DFT results

* Zr4NbRu5 (P4/mmm): r2SCAN meta-GGA mean interband ε2 from 800 to 2500 nm 36
* GaMn2C (R3m): r2SCAN meta-GGA mean interband ε2 from 800 to 2500 nm 29
* Zn4Pd5Nb (P4/mmm): r2SCAN meta-GGA mean interband ε2 from 800 to 2500 nm 42
* Pt7ScSi2 (I4/mmm): r2SCAN meta-GGA mean interband ε2 from 800 to 2500 nm 33
* OsAcSi2 (P21/m): r2SCAN meta-GGA mean interband ε2 from 800 to 2500 nm 20
* CaPdAs2 (Cmcm): r2SCAN meta-GGA mean interband ε2 from 800 to 2500 nm 11
* AgSn2SeS3 (R-3m): r²SCAN+rVV10 mean interband ε2 from 800 to 2500 nm 0.63
* AlNi3Y2Ge4 (P-4m2): r2SCAN meta-GGA mean interband ε2 from 800 to 2500 nm 24
* TiV2P (Cmcm): r2SCAN meta-GGA mean interband ε2 from 800 to 2500 nm 38
* Ga2Sc4O (I4/mmm): r2SCAN meta-GGA mean interband ε2 from 800 to 2500 nm 32
* BaLaGa4 (Immm): r2SCAN meta-GGA mean interband ε2 from 800 to 2500 nm 27
* Pt5RhZr2 (Pbam): r2SCAN meta-GGA mean interband ε2 from 800 to 2500 nm 19
* Zr3S (I-4): r2SCAN meta-GGA mean interband ε2 from 800 to 2500 nm 45
* Pd3Ru3Ta2 (Pmmm): r2SCAN meta-GGA mean interband ε2 from 800 to 2500 nm 38
* Sn3Zn5Sr2 (Ibam): r2SCAN meta-GGA mean interband ε2 from 800 to 2500 nm 29
* AcGa (Cmcm): r2SCAN meta-GGA mean interband ε2 from 800 to 2500 nm 34
* Cu2Ga3Al (P-4m2): r2SCAN meta-GGA mean interband ε2 from 800 to 2500 nm 25
* LaPtCu (P63/mmc): r2SCAN meta-GGA mean interband ε2 from 800 to 2500 nm 32
* ScAlGe (Pnma): r2SCAN meta-GGA mean interband ε2 from 800 to 2500 nm 41
* IrLa3S2 (I4/mmm): r²SCAN+rVV10 mean interband ε2 from 800 to 2500 nm 8.7
* La2PdAu3As4 (P-4m2): r2SCAN meta-GGA mean interband ε2 from 800 to 2500 nm 30
* CoCrGe (P63/mmc): r2SCAN meta-GGA mean interband ε2 from 800 to 2500 nm 30
* Ba2Sr2Pt (P4/mmm): r2SCAN meta-GGA mean interband ε2 from 800 to 2500 nm 23
* Sn2In6CuCa2 (P4/mmm): r2SCAN meta-GGA mean interband ε2 from 800 to 2500 nm 58